DFT results

Within PBEsol, SrCuIn3 (space group I4mm, #107) is found to have a min. optical phonon freq. at Γ (imag. as negative) of 61.61 cm^-1, a phonon-induced electrical resistivity parallel to the basal plane at 300 K of 11.83 micro-ohm cm, a phonon contribution to the c-axis resistivity at 300 K of 13.10 micro-ohm cm, a λ_e-ph of 0.377 and an electron mean free path at 300 K of 11.44 nm. HfZr2SiC4 (space group P3m1) was studied in r²SCAN, where its min. optical phonon freq. at Γ (imag. as negative) equals 53.15 cm^-1.